r2SCAN+rVV10 predicts that Rb2La2PaSe6 [C2/m] has a density-of-states mass of conduction electrons of 4.9 m_0, a 300 K effective density of conduction-band states NC of 2.7e+20 cm^-3, a gap to the next-higher conduction band in the same spin channel of 0.00 eV, an E_CBM(opposite spin) − E_CBM of 0.12 eV, a valence-band density-of-states effective mass of 13 m_0 and an effective valence band density of states (300 K) of 1.2e+21 cm^-3. r²SCAN predicts that BaAg2TiF8 [P2/m] has a density-of-states mass of conduction electrons of 6.6 m_0, a 300 K effective density of conduction-band states NC of 4.3e+20 cm^-3, a CB1–CB2 separation of 0.07 eV, an effective mass (holes) of 8.8 m_0, a valence-band density-of-states effective mass of 15 m_0 and an effective valence band density of states (300 K) of 1.4e+21 cm^-3.